First-principles data

We ran rev-vdW-DF2 on the reaction Hf(N(CH3)2)2(NH)* → Hf(N(CH3)2)2* + NH* on Hf/N-terminated HfN(100) (remark: the program warned about an electronic state) and found that its Hf-N distance in the transition state (breaking bond) is 3.40 Å, its magnitude of the transition state's imaginary frequency (rigid slab) is 214 cm-1, its net Bader charge on the adsorbate in the transition state is -1.23 e and its zero-point correction to the forward barrier is -0.03 eV.